First-principles data

Within HISS, an O vacancy decorated with NH near the interface of amorphous HfO2 on amorphous In2O3 (5.4 Å into the a-HfO2 from interface 1) (remark: one site in one model; the passivant doesn't stay bonded at the defect; a nearby site is lower; a lower state of another sort isn't counted; includes a wider rearrangement of the stack; the same calculation in HSE06 missed its lab check) is found to have a (+4/+2) charge transition level above the VBM of amorphous In2O3 of 1.86 eV and a (+2/0) charge transition level above the VBM of amorphous In2O3 of 2.01 eV.